Simulation summary

amorphous InGaZnO₄ generated with a cooling rate of 270 K/ps, Zn atom (bonded to 4 O; 3.61 Å from the defect) at an O vacancy (charge +2; the missing O was bonded to 1 In and 2 Ga; nearest metals Ga at 1.6 Å, Ga at 2.1 Å, In at 2.3 Å, In at 3.3 Å and Zn at 3.6 Å) | LAK on r²SCAN geometries (remark: such values missed their lab check; a learned potential made the glass; includes a lasting rearrangement of the glass) | ⁶⁷Zn quadrupole coupling constant (C_Q): 20.7 MHz